{"formula": "MgO₄SnZn", "sg": "Cm", "case": "S_{O} center (site 5 of 6), 1 in 16", "xc": "DFT (r2SCAN)", "lattice constant a [Å]": 10.70, "lattice constant b [Å]": 6.132, "lattice constant c [Å]": 6.197, "mean distance from the doped site to its 4 nearest neighbours [Å]": 2.396, "change in volume per atom [%]": 4.210}
{"formula": "AgAlCu₂S₄", "sg": "I-42m", "case": "Ni_{Al} center, 1 in 4", "xc": "DFT (r2SCAN)", "lattice constant a [Å]": 5.416, "lattice constant c [Å]": 10.27, "mean distance from the doped site to its 4 nearest neighbours [Å]": 2.143, "change in volume per atom [%]": -1.653}
{"formula": "Be₄SeTe₃", "sg": "P-4m2", "case": "As_{Se} center, 1 in 8", "xc": "DFT (r2SCAN)", "lattice constant a [Å]": 3.917, "lattice constant c [Å]": 11.05, "mean distance from the doped site to its 4 nearest neighbours [Å]": 2.248, "change in volume per atom [%]": -0.158}
{"formula": "magnesium aluminate", "sg": "Cmcm", "case": "Ga_{Al} center, 1 in 20", "xc": "hybrid DFT (HSE06)", "lattice constant a [Å]": 2.778, "lattice constant b [Å]": 9.184, "lattice constant c [Å]": 9.378, "mean distance from the doped site to its 6 nearest neighbours [Å]": 1.978, "change in volume per atom [%]": 0.684}
{"formula": "MoS₅Te₃W₃", "sg": "Pm", "case": "N_{S} center (site 4 of 5), 1 in 10", "xc": "r2SCAN+D3(BJ)", "lattice constant a [Å]": 5.671, "lattice constant b [Å]": 3.279, "lattice constant c [Å]": 13.29, "mean distance from the doped site to its 3 nearest neighbours [Å]": 1.975, "change in volume per atom [%]": -0.298}
{"formula": "MgNiSi", "sg": "Pnma", "case": "Cu_{Ni} center, 1 in 8", "xc": "DFT (r2SCAN)", "lattice constant a [Å]": 6.348, "lattice constant b [Å]": 3.966, "lattice constant c [Å]": 6.763, "mean distance from the doped site to its 4 nearest neighbours [Å]": 2.397, "change in volume per atom [%]": 0.908}
{"formula": "Be12Au", "sg": "I4/mmm", "xc": "DFT (r2SCAN)", "lattice constant a [Å]": 7.317, "lattice constant c [Å]": 4.268}
{"formula": "Ca₂Sr₅", "sg": "C2/m", "xc": "DFT (r2SCAN)", "lattice constant a [Å]": 13.25, "lattice constant b [Å]": 5.919, "lattice constant c [Å]": 9.498}
{"formula": "AuCu2In4", "sg": "C2/m", "xc": "DFT (r2SCAN)", "lattice constant a [Å]": 7.455, "lattice constant b [Å]": 4.322, "lattice constant c [Å]": 9.284, "density [g/cm³]": 9.030, "mean distance to the nearest neighbour [Å]": 2.668, "β of the conventional cell [°]": 105.6}
{"formula": "CsGaHg₂Se₄", "case": "(001)-cut slab, about 9 Å thick (on the ordered crystal's own axes)", "xc": "DFT-PBEsol", "lattice constant a [Å]": 6.660, "lattice constant b [Å]": 8.276, "mean distance to the nearest neighbour [Å]": 2.586, "height between the outermost atoms [Å]": 7.523}
{"formula": "Si₆Sr", "sg": "Cmcm", "case": "Al_{Si} center (site 2 of 3), 1 in 36", "xc": "DFT (r2SCAN)", "lattice constant a [Å]": 4.458, "lattice constant b [Å]": 10.32, "lattice constant c [Å]": 11.82, "mean distance from the doped site to its 4 nearest neighbours [Å]": 2.472, "change in volume per atom [%]": 0.762}
{"formula": "Sc5BiTe4", "sg": "Immm", "xc": "DFT (r2SCAN)", "lattice constant a [Å]": 4.176, "lattice constant b [Å]": 5.916, "lattice constant c [Å]": 20.90, "density [g/cm³]": 6.073, "mean distance to the nearest neighbour [Å]": 2.949, "shortest distance between two atoms [Å]": 2.941}
{"formula": "cesium peroxide", "sg": "Cmce", "xc": "hybrid DFT (HSE06)", "lattice constant a [Å]": 7.554, "lattice constant b [Å]": 7.768, "lattice constant c [Å]": 7.231, "density [g/cm³]": 4.662, "mean distance to the nearest neighbour [Å]": 2.216, "shortest distance between two atoms [Å]": 1.473, "expt.": "CsO (Immm): density 4.74 g/cm³ (powder, X-ray density)"}
{"formula": "GeNiOsSi₃Y₂", "sg": "Pm", "xc": "DFT (r2SCAN)", "lattice constant a [Å]": 4.086, "lattice constant b [Å]": 4.033, "lattice constant c [Å]": 8.710, "density [g/cm³]": 6.945, "mean distance to the nearest neighbour [Å]": 2.501, "mean distance from Ge to its 3 nearest neighbours [Å]": 2.403}
{"formula": "Pd₇Pt₅", "sg": "Cm", "case": "Cu_{Pd} center (site 4 of 7), 1 in 21", "xc": "DFT (r2SCAN)", "lattice constant a [Å]": 11.72, "lattice constant b [Å]": 3.922, "lattice constant c [Å]": 8.731, "mean distance from the doped site to its 12 nearest neighbours [Å]": 2.732, "change in volume per atom [%]": -0.516}
{"formula": "AlPSSe₃", "sg": "P1", "case": "Sb_{S} center, 1 in 8", "xc": "hybrid DFT (HSE06)", "lattice constant a [Å]": 5.854, "lattice constant b [Å]": 5.938, "lattice constant c [Å]": 6.161, "mean distance from the doped site to its 2 nearest neighbours [Å]": 2.592, "change in volume per atom [%]": 1.250}